{"formula": "Ga₄NP₂As", "sg": "P3m1", "xc": "PET-MAD-S 1.6 (machine-learned potential)", "ΔHf [eV per atom]": -0.3}
{"formula": "Ca4MgZn3Ge4", "sg": "Imm2", "xc": "DFT (PBEsol)", "ΔHf [eV per atom]": -0.5}
{"formula": "Co₃Sb", "sg": "Pm-3m", "xc": "RPA@r²SCAN", "ΔHf [eV per atom]": 0.1}
{"formula": "Ag12In3Sn", "sg": "Im-3m", "xc": "TM", "remark": "doubtful: it includes the strain energy of another functional's geometry", "ΔHf [eV per atom]": -0.1}